compound; space group; functional; result
Ag17 Ca2(022̄1); R3̄m; DFT-r2SCAN; surface energy 0.92 J/m2
Mg19 Os1 S20; R3̄m; r2SCAN+rVV10; "density 3.10 g cm⁻³; E_hull (compound itself excluded from the hull) 55 meV atom⁻¹; atomization energy per atom 4.19 eV/atom"
O2 Pb1; Pbca; DFT-r2SCAN; "shear modulus 58 GPa; modulus of elasticity 153 GPa"
Lu1 Nb1 O6 Yb2; P2₁/c; a fit to the RPA's screening (on r2SCAN's bands); inverse screening length 1.38 Å⁻¹